{"compound": "Rb₂LiAlF₆", "space_group": "P-3m1, no. 164", "method": "DD-PBE0+SOC", "calculated smallest valence-to-conduction band gap at the same k-point [eV]": 13.10}
{"compound": "InGaAl3Sb5", "space_group": "R3m", "method": "HSE06", "calculated smallest valence-to-conduction band gap at the same k-point [eV]": 0.796}
{"compound": "ZrAuAl", "space_group": "F-43m, no. 216", "method": "LAK", "calculated smallest valence-to-conduction band gap at the same k-point [eV]": 0.896}
{"compound": "I", "space_group": "P2/c, no. 13", "system": "+2% biaxial strain parallel to (001)", "method": "TASK", "calculated smallest valence-to-conduction band gap at the same k-point [eV]": 1.481, "experimental value": "unstrained I (Cmce): band gap = 1.25 eV (bulk crystalline iodine)"}
{"compound": "cubic SnO₂", "space_group": "Pa-3, no. 205", "system": "shear strain of +1.5% between the [110] and [001] directions", "method": "HISS", "calculated smallest valence-to-conduction band gap at the same k-point [eV]": 4.192, "strain energy [meV per atom]": 1.064, "shear stress [GPa]": 2.117, "experimental value": "unstrained SnO2 (rutile, P42/mnm): band gap = 3.5 eV"}
{"compound": "CuHg₂InSe₄", "space_group": "I-4, no. 82", "method": "HISS", "calculated smallest valence-to-conduction band gap at the same k-point [eV]": 0.733}
{"compound": "AlB₂N₃", "space_group": "Cmc2₁, no. 36", "system": "external pressure of 8 GPa", "method": "evGW0@PBEsol", "calculated smallest valence-to-conduction band gap at the same k-point [eV]": 6.484}
{"compound": "ordered Sr₀.₅Ca₀.₅F₂", "space_group": "Cmmm, no. 65", "method": "HSE06", "calculated smallest valence-to-conduction band gap at the same k-point [eV]": 8.598}